[r2SCAN meta-GGA] YAu8Zn2 (C2/m): mean imaginary dielectric constant ε₂ due to interband transitions at wavelengths of 800 to 2500 nm = 54